Formula & Symmetry & System & Theory & Remark & Result \\
\hline
m-ZrO2 & - & Rh substituting for Zr (RhZr) & DD-RSH-CAM & the carriers may be the host's own; a charge may not be stable; a further charge may be stable & upper limit of the stable charge-state range 5 e \\
3C-SiC & F-43m & Cd on C's site & HSE06 hybrid DFT & a further charge may be stable & upper limit of the stable charge-state range 4 e; lowest stable charge state 0.00 e \\
tetragonal BaTiO3 & P4mm & Cr on Ti's site & r2SCAN with HSE06 band edges & the perfect host is probably unstable at 0 K; a further charge may be stable; this method missed its lab check & upper limit of the stable charge-state range 2 e; lowest stable charge state -1 e \\
monoclinic HfO2 & - & Li interstitial (Li(i)) & r2SCAN with HSE06 band edges & a lower state may be missing; a further charge may be stable & upper limit of the stable charge-state range 1 e; lowest stable charge state 0.00 e \\
α-Ga2O3 & R-3c, no. 167 & P interstitial (P(i)) & HSE06 hybrid DFT & a lower state may be missing; this method missed its lab check & upper limit of the stable charge-state range 5 e; lowest stable charge state 0.00 e \\
3R-MoS2 & R3m, no. 160 & N interstitial (N(i)) & r2SCAN+rVV10 with HSE06 band edges & a lower state may be missing; a charge may not be stable & upper limit of the stable charge-state range 1 e \\
Ge-I & - & substitutional Rh (RhGe) & HSE06 hybrid DFT & a charge may not be stable; a further charge may be stable; this method missed its lab check & upper limit of the stable charge-state range 1 e \\
alpha-Si3N4 & - & As substituting for Si (AsSi), on the 6c site with 4 N neighbours at a mean 1.74 Å & r2SCAN with HSE06 band edges & a further charge may be stable; this method missed its lab check & upper limit of the stable charge-state range 1 e; lowest stable charge state -3 e \\